AlZr3N [#63] / AM05 / N(E) within ~0.4 eV of E_F: 0.621 states/eV per atom
ZrScMg [#129], neutral Zr-on-Sc antisite, 24-atom simulation cell / DFT-HSE06 / N(E) within ~0.4 eV of E_F: 0.697 states/eV per atom
Ni8Sb [#139] / DFT-r2SCAN / N(E) within ~0.4 eV of E_F: 1.067 states/eV per atom / spin polarisation near the Fermi level: -60.50 % / maximum spin magnetic moment on a single atom: 0.623 μB
In3Y9N2 [#164], In-site Pb (site 2 of 2), substitution level 1/6 / DFT-HSE06 / N(E) within ~0.4 eV of E_F: 0.651 states/eV per atom